DFT results

Zr2SSe2Te in P3m1 by r²SCAN+D3(BJ) → heat of formation -1.52 eV per atom